bare TiN(100) slab, reaction [C6H5S]* + Ru(EtCp)2 → EtCp* + [C6H5S]Ru(EtCp) (Ru(EtCp)2 = bis(ethylcyclopentadienyl)ruthenium) at a full inhibitor layer of benzenethiol (bound by PhSH → C6H5S* + ½ H2; 2.8 per nm²), surface cell area 1.78 nm² by rev-vdW-DF2//r2SCAN+rVV10 (remark: not checked against measurements; from a constrained structure, not a true saddle; the constraint may raise the top; the products lie above the transition state) => transition-state energy relative to the separated reactants 2.11 eV
clean Mo(110) surface, reaction MoCl5 → MoCl4* + Cl* at a full inhibitor layer of hexafluoroacetylacetone (enol) (bound by Hhfac → C5HO2F6* + ½ H2; 2.6 per nm²), surface cell area 1.54 nm² by r2SCAN+rVV10 (remark: not checked against measurements; from a constrained structure, not a true saddle; the top may be a constrained point on the way into the layer) => transition-state energy relative to the separated reactants 0.05 eV
amorphous Al2O3 surface bearing 7.2 OH groups per nm², reaction O-H* + WF6 → O-WF5* + HF at a full inhibitor layer of acetic acid (bound by AcOH + OH* → C2H3O2* + H2O; 5.4 per nm²), surface cell area 1.11 nm² by rev-vdW-DF2//r2SCAN+rVV10 (remark: not checked against measurements; an unconfirmed saddle; one patch of a glass that a learned potential made; the reference layer relaxed to a lower form; the slab has a lower form) => transition-state energy relative to the separated reactants 2.28 eV, barrier height measured from the adsorbed state 2.56 eV, change in transition-state energy due to the inhibitor (inhibited − uninhibited, most favorable site on each) 2.75 eV
Si30C10O55H30 model of organosilicate glass (SiCOH) with a methyl-to-silicon ratio of 1:3, reaction Si-O + HCl → Si-Cl + H-O of one molecule with one Si-O bond, lowest obtained in a survey of bonds of the same type by r2SCAN+rVV10 (remark: barely checked against measurements; the glass is a bond-switching model; probably about 0.2 eV too low, to judge by coupled cluster on molecules) => reaction barrier measured from the free molecule and the empty glass 0.76 eV
SiOCH model surface of methylated a-SiO2 (2.8 Si-CH3/nm², 1.4 OH/nm²), reaction AcOH → OAc* + H* (by O-H scission, opening one of the surface's Si-O bonds; AcOH = acetic acid), surface cell area 1.45 nm² by r2SCAN+rVV10 (remark: this method missed its lab check on barriers; one patch of a glass that a learned potential made; the slab may have a lower form) => transition-state energy relative to the separated reactants 0.70 eV
amorphous SiO_x (x = 1.5) in a supercell of composition Si44O66, reaction Si-Si + H2O → Si-OH + H-Si of one molecule with one Si-Si bond, at one 2.42 Å bond picked for a low transition state and for a low product, with the attacked Si bonded to 2 O and 2 Si, and the leaving Si to 2 O and 2 Si at angles of 102°, 111° and 117° to the bond by r2SCAN on r2SCAN+rVV10 geometries (remark: barely checked against measurements; the glass is a bond-switching model; probably about 0.2 eV too low, to judge by coupled cluster on molecules) => reaction barrier measured from the free molecule and the empty glass 1.18 eV, barrier height from the molecule's lowest-energy configuration adjacent to the bond 1.35 eV
hydroxylated m-ZrO2(-111) with 4.5 bridging OH/nm², reaction O-H* + MoO2Cl2 → O-MoO2Cl* + HCl at a full inhibitor layer of trimethoxy(propyl)silane (bound by Si(nPr)(OMe)3 + H* → SiC5H13O2* + CH4O; 2.3 per nm²), less one molecule per cell,, surface cell area 1.33 nm² by optB88-vdW//r2SCAN+rVV10 (remark: not checked against measurements; an unconfirmed saddle) => transition-state energy relative to the separated reactants -1.90 eV, barrier height measured from the adsorbed state 0.44 eV, change in transition-state energy due to the inhibitor (inhibited − uninhibited, most favorable site on each) -0.03 eV
amorphous HfO2 surface bearing 6.7 OH groups per nm², reaction O-H* + HfCp2Cl2 → O-Hf(C5H5)2Cl* + HCl (HfCp2Cl2 = dichlorobis(cyclopentadienyl)hafnium) at a full inhibitor layer of acetylacetone (enol) (bound by Hacac + OH* → C5H7O2* + H2O; 3.3 per nm²), surface cell area 1.19 nm² by rev-vdW-DF2//r2SCAN+rVV10 (remark: not checked against measurements; from a constrained structure, not a true saddle; one patch of a glass that a learned potential made) => transition-state energy relative to the separated reactants 3.07 eV, barrier height measured from the adsorbed state 3.69 eV, change in transition-state energy due to the inhibitor (inhibited − uninhibited, most favorable site on each) 3.41 eV